Calculated properties

PBE0-D3(BJ)/SMD//B3LYP-D4 run on reaction of HF with In(OH)2(H2O)–AsH2 (model compound for InAs) that cleaves the In–As linkage in aqueous solution, 4 additional explicit waters, etchant concentration 1 mol/L, via initial coordination of the entering group to the metal (remark: this method missed its lab check; the change with temperature is unreliable; the metal has fewer neighbors than in many solids, so may react far more easily than its film; the metal may hold too few waters; ωB97M-V's barriers on metals are below measured ones) finished: log10 of the pseudo-first-order Eyring rate constant per bond in s⁻¹ at 80 °C and 1 mol/L etchant = -1.8
optB88-vdW//rev-vdW-DF2 run on reaction Ti(N(CH3)2)3(Cp)* → Ti(N(CH3)2)2(Cp)* + N(CH3)2* on Si-terminated C54-TiSi2(111) precovered with 2.8 (Cp) per nm², surface cell area 1.82 nm² (remark: the same calculation in rev-vdW-DF2 missed its lab check on clean surfaces' barriers) finished: energy barrier for the surface reaction from the adsorbed initial state = 1.33 eV, E_TS − E(gas-phase reactant) = 0.38 eV
ωB97M-V/C-PCM//B3LYP-D4 run on splitting of Si(CH3)2(OH)–OSi(OH)3 (a cluster mimicking low-k organosilica) at the Si–O bond by H3PO4 and H3O⁺ acting together in water, extra explicit H2O: 3, etchant: 1 mol/L, preassociated, mechanism: associative (remark: this method missed its lab check; the change with temperature is unreliable) finished: log10 of the pseudo-first-order Eyring rate constant per bond in s⁻¹ at 80 °C and 1 mol/L preassociated etchant = -4.1, log10 of the pseudo-first-order Eyring rate constant per bond in s⁻¹ at 160 °C and 1 mol/L preassociated etchant = -2.9
LDA on r2SCAN+rVV10 geometries run on a free-standing (-111) film of 6 cation layers cut from monoclinic (P21/c) Hf0.5Zr0.5O2, Hf and Zr in alternate planes, with 2 H2O taken up on each face, doped with 1 Sr for Hf and 1 O vacancy per 44 Å² cell, dopants in the middle layers (remark: not checked against measurements) finished: dissolution energy of rocksalt SrO with displaced host cations forming monoclinic HfO2 = 1.521 eV per Sr
LC-ωPBE-D3(BJ)/SMD//B3LYP-D4 run on the aqueous oxidation of the Si-H bond of SiH2(GeH3)-H (a cluster model of SiGe) by ClO⁻, 3 further explicit waters, etchant at 1 mol/L, multistep oxidation (remark: this method missed its lab check; only the oxidant's O transfer was searched, and its Cl transfer may be much faster) finished: Gibbs free energy of activation ΔG‡ at 25 °C for the greatest climb from the reactants or any previously reached minimum = 119.9 kJ mol⁻¹, log10 of the pseudo-first-order Eyring rate constant per bond in s⁻¹ at 25 °C and 1 mol/L etchant = -8.2
r2SCAN+rVV10 run on Sn_4 cluster adsorbed on a freestanding MoS2 monolayer with a top-side S vacancy concentration of 1/16, lowest-energy 2D structure, lying flat (remark: the flat form isn't level) finished: smallest Sn-Sn separation within the cluster = 2.92 Å, shortest interatomic distance to S in the surface = 2.64 Å, overall charge state of the cluster from Bader charge analysis = 1.00 e, sum of the Hirshfeld spin moments of the cluster atoms = 0.0 Bohr magnetons, energy to detach the cluster from the support with its shape held frozen (positive if bound) = 3.70 eV
DD-RSH-CAM run on MgZn7Se8 [F-43m], Rh on Mg's site, an ordered alloy (remark: less sure for a partly filled d or f shell) finished: (+/0) donor level above the valence band = 0.36 eV, (+/0) donor level below the conduction band = 2.84 eV, (0/-) acceptor level above the valence band = 2.48 eV, (0/-) acceptor level below the conduction band = 0.72 eV
DFT (r2SCAN) run on a-In-Ga-O (cation ratio In:Ga = 1:1), O atom (bonded to 3 In and 1 Ga; to 2 In and 1 Ga without the defect; 3.30 Å from the defect) at an O vacancy with one H 2.1 Å away (charge -1; as H on metal; the missing O was bonded to 2 In and 1 Ga; the metals nearest to the vacant site are Ga at 1.6 Å, In at 2.0 Å, In at 2.2 Å, In at 3.7 Å and Ga at 3.7 Å) (remark: such values missed their lab check; a learned potential made the glass; it may ionize in a larger cell; metals trap two of the electrons, and in HSE06 such forms are almost never as stable as charge +1) finished: C_Q(¹⁷O) = 4.05 MHz, electric-field-gradient (EFG) asymmetry η = 0.46